[r²SCAN+rVV10] bare (0001) face of ruthenium, reaction HfCp(OMe)3 → Hf(C5H5)(OMe)2* + OMe* (HfCp(OMe)3 = (cyclopentadienyl)trimethoxohafnium) at a full inhibitor layer of bis(dimethylamino)dimethylsilane (bound by SiMe2(NMe2)2 → SiC6H17N2* + ½ H2; 1.9 per nm²), supercell area of 1.57 nm² (remark: not checked against measurements; the inhibitors move aside, over an unknown barrier): transition-state energy (relative to the separated reactants) = 1.70 eV, activation barrier (from the adsorbed state) = 2.48 eV, shift of the transition-state energy by the inhibitor (inhibited less uninhibited surface, each at its best site) = 4.14 eV, reaction energy (from the separated reactants to the adsorbed products) = 1.00 eV
[r²SCAN+rVV10] a free-standing (010) film of 4 cation layers cut from polar orthorhombic (Pca21) ZrO2, polar axis c, with 2 × (O replaced by 2 F) on each face per 27 Å² cell (remark: not checked against measurements; it may have no barrier to the lower form; only metastable): change from the bulk in the spacing between cation layers 1 and 2 (counted from the face with the higher vacuum level) = 0.3 %, change from the bulk in the spacing between cation layers 2 and 3 (counted from the face with the higher vacuum level) = -0.8 %, change from the bulk in the spacing between cation layers 3 and 4 (counted from the face with the higher vacuum level) = 8.3 %
[r²SCAN + T-matrix and Boltzmann transport] B4 ZnO, interstitial H (H_i), charge state +1, free-carrier scattering neglected, defect concentration 1 × 10²⁰ cm⁻³, T = 300 K, RTA (remark: this method missed its lab check on dopants that give free carriers; the defect's scattering is probably a little low; rough, as an atom is too loosely held to be harmonic): phonon frequency (below which 50% of the heat is carried) = 2.4 THz, phonon mean free path (below which 50% of the heat is carried) = 46 nm
[rev-vdW-DF2] SiH3CH3 on the silicon-terminated IrSi(011) surface, Miller index referred to axes b < a < c (remark: this method missed its lab check on binding energies): harmonic free energy of adsorption at 10 Pa (200 °C) = 0.70 eV, harmonic free energy of adsorption at 10 Pa (300 °C) = 0.92 eV, harmonic free energy of adsorption at 10 Pa (400 °C) = 1.13 eV
[B2GP-PLYP-D3(BJ)//ωB97X-D3(BJ)] unimolecular gas-phase decomposition of La(SH)2 to La(SH) + SH (remark: not checked against measurements): bond dissociation energy at 0 K = 3.85 eV
[HSE06 on r²SCAN geometries] Ga2O3 (amorphous), Ga atom (neighbours O at 1.86, 1.88 and 1.88 Å; nearest metal Ga at 3.08 Å; 1.76 Å from the defect) with the most spin in its sphere at an O vacancy (charge +1; the missing O was bonded to 4 Ga; nearest metals Ga at 1.8 Å, Ga at 2.2 Å, Ga at 2.2 Å, Ga at 2.3 Å and Ga at 3.4 Å) (remark: not checked against measurements; a learned potential made the glass; this method's Ga and In couplings were 30 to 70% too small in two measured radicals; the isotropic part lacks core polarization; this form is never the stable one in HSE06): isotropic ⁶⁹Ga hyperfine coupling = 3014 MHz, principal ⁶⁹Ga hyperfine value (smallest in size) = 2932 MHz, principal ⁶⁹Ga hyperfine value (middle in size) = 2933 MHz, principal ⁶⁹Ga hyperfine value (largest in size) = 3177 MHz
[ωB97M-V//r²SCAN+rVV10] amorphous SiO2 slab with an areal density of 4.1 OH per nm², etch step (*O)3Si(OH) + HCl(g) → (*O)3SiCl + H2O(g) (HCl replacing OH), four-coordinate silicon site, initial bond distances to oxygen 1.59, 1.61, 1.64 and 1.65 Å, 1.45 nm² cell (remark: r2SCAN+rVV10 missed its lab check on barriers; a lower path may exist; one patch of a glass that a learned potential made; one site of one small amorphous model; the surface is metastable, as it has a lower form): activation barrier (from the adsorbed state) = 1.27 eV, transition-state energy (relative to the separated reactants) = 0.86 eV, reverse barrier (from the adsorbed products) = 0.62 eV
[r²SCAN+rVV10] tetragonal (P42/nmc) HfO2 with Sm on 12.5% of the cation sites and compensating vacancies on 3.12% of the O sites, stress-free, one quasi-random Hf28Sm4O62 cell (remark: this method missed its lab check; the tetragonal cell is distorted, and is tetragonal only on average; nearer to cubic than to tetragonal): energy relative to the polar Pca21 phase = -16.5 meV per formula unit
[r²SCAN ΔSCF on r²SCAN+rVV10 geometries] adsorbate-free W (110) facet, surface W atom (bonded to H and 10 W; level with the adsorbate-free surface's top heavy atom) beside intact adsorbed SiMe3(NHSiMe3), surface coverage 0.88 nm⁻² (remark: its lab check passed, but had no case like this; at best metastable, as a reacted form is lower): core-level W 4f7/2 binding energy (from the Fermi level, calibrated to one measured line) = 31.15 eV, core-level W 4f7/2 binding-energy shift (relative to the substrate's own line) = -0.24 eV, initial-state part of the W 4f7/2 shift (relative to the substrate's own line) = -0.07 eV, final-state (screening) part of the W 4f7/2 shift (relative to the substrate's own line) = -0.17 eV
[r²SCAN+rVV10] wz-GaN with a cation-site Sc concentration of 16.7%, (0001) film, biaxial strain ε = +1%, one Ga40Sc8N48 quasirandom cell, no domain walls (remark: not checked against measurements): elastic constant C11 = 306 GPa, elastic constant C12 = 129 GPa, elastic constant C13 = 111 GPa, elastic constant C33 = 288 GPa, elastic constant C44 = 88 GPa
[r2SCAN meta-GGA] Si3N4, primary knock-on nitrogen atom, β-Si3N4, PKA off the threefold axes and bonded to 3 Si, 182-atom supercell, 0 K, recoil direction [-0.5 1 -0.5 -0.02], 62° from the direction to a bonded neighbor, impact parameter 0.0 Å with the N atom 4.8 Å ahead, single trajectory, PKA energy 29.7 eV (remark: not checked against measurements): potential energy over the perfect crystal's (at the trajectory's highest frame) = 24.72 eV
[PBE0-D3(BJ)] the gas-phase reaction GeH4 + H2O → GeH3(OH) + H2 (remark: not checked against measurements): reaction enthalpy at 298 K = 3.9 kJ/mol, reaction entropy at 298 K and 1 bar = -3 J/(mol K)